Crystal, Space group, System, lab value, Functional, Remark, Result
lanthanum stannate, "Fd-3m, no. 227", -, -, revTPSS, -, orientationally averaged effective hole mass (harmonic average) 1.037 mₑ
ScAsS2, "C2/c, no. 15", -, -, PET-OMAD-S (machine-learned potential), -, lowest q = 0 optical phonon frequency ν_opt (minus sign if imaginary) -148.9 1/cm
RuCs2Cl5Br, "I4mm, no. 107", -, -, PET-OMat-S (machine-learned potential), without LO-TO splitting, top zone-centre optical mode 305 1/cm
Ir3Te4, "R-3m, no. 166", "+1.6% equibiaxial strain in (11-20), other strain components zero", -, PBEsol, -, average DOS within approximately ±0.2 eV of the Fermi level 0.868 states/eV per atom; direction-averaged in-plane stress σ_ip (positive for tension) 2.135 GPa
C14H4S12, "P-1, no. 2", P = 6 GPa, -, r2SCAN+D3(BJ), -, length of lattice vector a 5.772 angstrom; b-axis lattice constant 5.958 angstrom; c-axis lattice parameter 11.09 angstrom; crystallographic density D_x 2.521 g/cm3; mean nearest-neighbour (NN) spacing 1.431 angstrom; smallest first-neighbour distance of carbon 1.080 angstrom
RbAuF4, P4/mmm, -, -, PBEsol, -, E_f -1.55 eV per atom
V6PdPtSi4, "Pm, no. 6", "uniaxial strain ∥ [010]: -3%, transverse dimensions constant", -, PET-OMat-S (machine-learned potential), -, strain energy per atom 10.77 meV per atom; σ_uniaxial (tensile > 0) -8.450 GPa
Sc2Cu2In, P4/mbm, -, -, TM, doubtful: the cell isn't fully relaxed, E_f -0.37 eV per atom
CuAl8, I4/mmm, -, -, HSE12s, -, average DOS within approximately ±0.2 eV of the Fermi level 0.287 states/eV per atom; VRH shear modulus G 46.29 GPa; Young's modulus (Voigt–Reuss–Hill average) 118.2 GPa; c11 154.8 GPa; c12 57.69 GPa; c13 54.31 GPa
HfTaTi2O8, C2/m, +3% biaxial strain in the (001) plane, -, r2SCAN, -, net magnetization 0.08 μB per atom
CdBa2F6, "I4/mmm, no. 139", -, -, SevenNet-0 (machine-learned potential), -, V/N 17.7 Å^3/atom
WMo4C3, I4/mcm, -, -, PET-MAD-S 1.6 (machine-learned potential), -, lowest q = 0 optical phonon frequency ν_opt (minus sign if imaginary) -385.6 1/cm
ordered PbMg3Se3.5S0.5, "Cm, no. 8", -, -, HSE06, -, mean first-shell distance at the Mg site 2.782 angstrom
Ta2N, P-31m, -, "a = 5.285, c = 4.919 Å (β); Ta2N (hexagonal): density 15.8 g/cm³", r2SCAN, -, length of lattice vector a 5.290 angstrom; c-axis lattice parameter 4.932 angstrom; crystallographic density D_x 15.66 g/cm3; mean nearest-neighbour (NN) spacing 2.146 angstrom; smallest first-neighbour distance of nitrogen 2.142 angstrom; d_max from N to its first coordination shell 2.161 angstrom
Ru6FeW, "P4/mmm, no. 123", applied [001]–[110] shear of +3.38%, -, HSE06, not the ground state, theoretical energy band gap 0.00 eV
NiPt2Fe, "P4/mmm, no. 123", under biaxial strain of -0.75% in the (001) plane, -, EAM (force field), -, V/N 12.7 Å^3/atom